First-principles data

1. tetragonal AgY5 (110) in P4/mmm, tetragonal, 10.0 Å film: BLYP density of electronic states g(E) within roughly 0.2 eV on either side of the Fermi level 1.590 states/eV per atom
2. monoclinic ordered Hf0.5Zr0.5Se0.5Te1.5 in Cm, monoclinic: DFT (LDA) density of electronic states g(E) within roughly 0.2 eV on either side of the Fermi level 0.225 states/eV per atom
3. tetragonal PdMoTa2 in P4/mmm, tetragonal: DFT-HSE06 density of electronic states g(E) within roughly 0.2 eV on either side of the Fermi level 0.685 states/eV per atom, average Fermi velocity 4.880 10⁵ m/s
4. monoclinic GaPt2Zr2 (010) in C2/c, monoclinic, 8.4 Å film: vdW-DF2 density of electronic states g(E) within roughly 0.2 eV on either side of the Fermi level 0.901 states/eV per atom
5. Pt2Pd2Sn in C2/m, (110) surface, 10.2 Å film: LDA (VWN) density of electronic states g(E) within roughly 0.2 eV on either side of the Fermi level 0.826 states/eV per atom
6. hexagonal SnAuBa in P-6m2, hexagonal: DFT-PBEsol density of electronic states g(E) within roughly 0.2 eV on either side of the Fermi level 0.511 states/eV per atom, average Fermi velocity 4.798 10⁵ m/s, shear modulus (VRH average) 19.13 GPa, Young's modulus (Voigt–Reuss–Hill average) 49.78 GPa, stiffness matrix element C11 99.31 GPa, stiffness matrix element C12 46.50 GPa
7. Rh5Cu in P4/mmm: DFT-PBEsol density of electronic states g(E) within roughly 0.2 eV on either side of the Fermi level 1.303 states/eV per atom
8. tetragonal cerium dicarbide: rev-vdW-DF2 density of electronic states g(E) within roughly 0.2 eV on either side of the Fermi level 1.726 states/eV per atom, average Fermi velocity 1.533 10⁵ m/s
9. Al4RhIr, slab model of the (010) surface, about 7 Å thick (on the ordered crystal's own axes): HISS density of electronic states g(E) within roughly 0.2 eV on either side of the Fermi level 0.289 states/eV per atom
10. trigonal HgSbAs (11-20) in P3m1, trigonal, 21.8 Å film: DFT-r2SCAN density of electronic states g(E) within roughly 0.2 eV on either side of the Fermi level 0.183 states/eV per atom
11. monoclinic Zn2Au2Pd5 in C2/m, monoclinic: r2SCAN+SOC density of electronic states g(E) within roughly 0.2 eV on either side of the Fermi level 0.398 states/eV per atom
12. SrAu2In in P63/mmc, (10-10) surface, 12.4 Å film: r2SCAN-L density of electronic states g(E) within roughly 0.2 eV on either side of the Fermi level 0.499 states/eV per atom